hybrid DFT (HSE06) gives Ba3ZrSnPbO9 (P3m1) a theoretical band gap of 3.33 eV. r2SCAN+rVV10 predicts that CaMg2P2 (P-3m1) has a theoretical band gap of 1.73 eV. HISS predicts that 2H-niobium(IV) selenide (P63/mmc) (+4.5% biaxial strain in the (0001) plane) has a theoretical band gap of 0.00 eV. When unstrained NbSe2 (P63/mmc) is measured, the band gap is 0 eV (a metal, no gap). hybrid DFT (HSE06) predicts that CdTa2O6 (cadmium metatantalate) (C2/m) has a theoretical band gap of 5.45 eV. DD-RSH-CAM gives rhombohedral alite (C3S) (-1.2% biaxial strain in the (10-10) plane) a theoretical band gap of 6.71 eV. hybrid DFT (HSE06) gives TaNbWZn (I4/mmm) a theoretical band gap of 0.00 eV. DFT-LDA gives BaPdGeSi2 (I4mm) a theoretical band gap of 0.00 eV. DFT (r2SCAN) predicts that Li2NaInCl6 (R3) has a theoretical band gap of 4.33 eV. r2SCAN-L predicts that MoAg2Cu (I4/mmm) (on the lattice of MoRh2Cu) has a theoretical band gap of 0.00 eV. hybrid DFT (HSE06) gives NaAl2S3I (Cm) (-2.25% biaxial strain in the (001) plane) a theoretical band gap of 3.46 eV. hybrid DFT (HSE06) predicts that Ca2Cu2Ga (C2/m) has a theoretical band gap of 0.00 eV. hybrid DFT (HSE06) gives Cs2CuAuI6 (I4/mmm) a theoretical band gap of 1.57 eV. HISS predicts that Ge3Ga3Sb3SeS2 (P31m) has a theoretical band gap of 1.09 eV. vdW-DF3-opt1 gives In3Ga2Al2As7 (I-4m2) (remark: doubtful: the gap is so narrow that the bands may be crossed or inverted) a theoretical band gap of 0.12 eV. hybrid DFT (HSE06) predicts that HfNi6Al (P4/mmm) (on the lattice of HfNi6Sn) has a theoretical band gap of 0.00 eV. rVV10 gives Nb3SeTe8 (C2/m) (+1.12% shear strain between [100] and [010]) a theoretical band gap of 0.00 eV.